Simulation summary

glassy InGaZnO₄, Zn atom (bonded to 4 O; 3.57 Å from the defect) at an O vacancy (charge 0; the missing O was bonded to 2 In and 2 Zn; nearest metals In at 1.7 Å, Zn at 1.8 Å, In at 2.4 Å, Ga at 3.0 Å and Zn at 3.5 Å)
functional: r²SCAN
remark: not checked against measurements; a learned potential made the glass; includes a lasting rearrangement of the glass; with the core hole its sign may differ
initial-state chemical shift of the Zn 1s binding energy from its mean in the defect-free film: -0.34 eV
Zn 1s BE shift (initial state only, same atom, defective minus pristine): -0.27 eV